| compound | functional | remark | result |
|---|---|---|---|
| the reaction CHCCCHC* → CHCC* + CHC* on Si-terminated C49-TiSi2(021) (axes a < c < b) | optB88-vdW//rev-vdW-DF2 | the same calculation in rev-vdW-DF2 missed its lab check; the surface itself rearranges | Ea from the adsorbed reactant 1.13 eV |
| reaction Ru(CH3)Cp(CO)* → Ru(CH3)(CO)* + (Cp)* on Ru(0001) | r²SCAN+rVV10//rev-vdW-DF2 | the same calculation in rev-vdW-DF2 missed its lab check; DFT didn't follow the whole path | Ea from the adsorbed reactant 0.68 eV |
| the reaction cyclo[CCCH(O)CCHCH]* → CCHCHCCCHO* on Mo(111) | RPBE//rev-vdW-DF2 | - | Ea from the adsorbed reactant 0.30 eV |
| C2H5* → CH3* + CH2* on Ni-terminated δ-Ni2Si(100) (lattice parameters b < a < c) | rev-vdW-DF2 | this method missed its lab check | Ea from the adsorbed reactant 1.00 eV |
| reaction Ta(N(CH3)2)2(NH)* → Ta(HN(CH3)2)(N(CH3)2)N* on N-terminated ε-TaN(10-11) | r²SCAN+rVV10//rev-vdW-DF2 | the same calculation in rev-vdW-DF2 missed its lab check | Ea from the adsorbed reactant 1.73 eV |
| F atom transfer from adsorbed SiClF to the Si-terminated TaSi2(10-12) surface, leaving SiCl* | r²SCAN+rVV10//rev-vdW-DF2 | the same calculation in rev-vdW-DF2 missed its lab check; the surface itself rearranges | Ea from the adsorbed reactant 0.41 eV |
| CH3CH(CH3)O* → CH3C(CH3)O* + H* on Cu(111) | rev-vdW-DF2 | this method missed its lab check | Ea from the adsorbed reactant 1.13 eV |
| loss of one H atom from adsorbed SiHI3 to the surface, forming SiI3* and H*, on Si-terminated MoSi2(112) in the tetragonal phase | rev-vdW-DF2 | this method missed its lab check; a pose with a barely broken bond is lower; further bonds break past the saddle | Ea from the adsorbed reactant 0.20 eV |
| the reaction CH3CCH2* → CH2CCH2* + H* on Co(0001) | r²SCAN+rVV10//rev-vdW-DF2 | the same calculation in rev-vdW-DF2 missed its lab check | Ea from the adsorbed reactant 0.60 eV |
| dissociation step *CCN → *CN + *C on the (211) facet of Ir | r²SCAN+rVV10//rev-vdW-DF2 | the same calculation in rev-vdW-DF2 missed its lab check | Ea from the adsorbed reactant 0.93 eV |
| I atom transfer from adsorbed SiFI3 to the Si-terminated NbSi2(10-12) surface, leaving SiFI2* | optB88-vdW//rev-vdW-DF2 | the same calculation in rev-vdW-DF2 missed its lab check | Ea from the adsorbed reactant 0.17 eV; ETS relative to the gas-phase reactant -0.65 eV |
| decomposition of adsorbed CH3CH(CH)NCH to adsorbed CH3CHCH and adsorbed HCN on Al/Co-terminated CoAl(110) | optB88-vdW//rev-vdW-DF2 | the same calculation in rev-vdW-DF2 missed its lab check | Ea from the adsorbed reactant 0.58 eV |
| splitting of CH2NCH2* into CH2N* and CH2* on the NiSi2(111) surface with silicon as the outermost layer | r²SCAN+rVV10//rev-vdW-DF2 | the same calculation in rev-vdW-DF2 missed its lab check | Ea from the adsorbed reactant 1.61 eV |
| the reaction Ti(CH3)* → Ti* + CH3* on Al-terminated Al3Ti(110) | rev-vdW-DF2 | this method missed its lab check | Ea from the adsorbed reactant 0.93 eV |
| H atom transfer from adsorbed CH3C(CH2)C(CH2)CH2 to the Al-terminated RuAl(100) surface, leaving CH2C(CH2)C(CH2)CH2* | RPBE//rev-vdW-DF2 | the barrier may be too low, as DFT didn't follow the whole path | Ea from the adsorbed reactant 0.98 eV |
| CH3CCHC(CH2)O* → CH3CCHCCH2* + O* on Ni/Si-terminated NiSi(111) | RPBE//rev-vdW-DF2 | - | Ea from the adsorbed reactant 0.94 eV |
| elementary step cyclo[CH2CH2CH2CHCH]_ads → cyclo[CH2CH2CHCHCH]_ads + H_ads at the Si-terminated Mo3Si(110) surface | RPBE//rev-vdW-DF2 | the reactant is unbound in this method, so this means little | Ea from the adsorbed reactant 0.88 eV |
| the reaction CO* → C* + O* on Al-terminated γ-TiAl(110) | RPBE//rev-vdW-DF2 | - | Ea from the adsorbed reactant 0.51 eV; ETS relative to the gas-phase reactant -0.39 eV |
| CH2NH2(ad) → CH2NH(ad) + H(ad) on β-Mo2N(001) (Mo/N-terminated) | optB88-vdW//rev-vdW-DF2 | the same calculation in rev-vdW-DF2 missed its lab check; the program warned about an electronic state | Ea from the adsorbed reactant 1.10 eV |
| the reaction CF2O* → CF2* + O* on Rh(211) | r²SCAN+rVV10//rev-vdW-DF2 | the same calculation in rev-vdW-DF2 missed its lab check; the slab's lower magnetic state isn't used | Ea from the adsorbed reactant 0.98 eV; ETS relative to the gas-phase reactant -0.18 eV |
| CCCC* dissociation to 2 C2* on the Si termination of CoSi2(111) | optB88-vdW//rev-vdW-DF2 | the same calculation in rev-vdW-DF2 missed its lab check; the surface itself rearranges | Ea from the adsorbed reactant 0.56 eV |
| C-Si bond scission in adsorbed SiC to give C* + Si* on Al/Rh-terminated RhAl(110) | r²SCAN+rVV10//rev-vdW-DF2 | the same calculation in rev-vdW-DF2 missed its lab check; the saddle has no imaginary mode on a rigid slab | Ea from the adsorbed reactant 0.79 eV |
| decomposition of adsorbed CH2CCHCCH to adsorbed CH2CCHC and adsorbed CH on Al-terminated θ-CuAl2(001) | rev-vdW-DF2 | this method missed its lab check | Ea from the adsorbed reactant 1.11 eV; ETS relative to the gas-phase reactant -2.32 eV |
| COH_ads → CO_ads + H_ads step on the Ru/Si-terminated surface of CsCl-type RuSi(110) | rev-vdW-DF2 | this method missed its lab check | Ea from the adsorbed reactant 0.74 eV |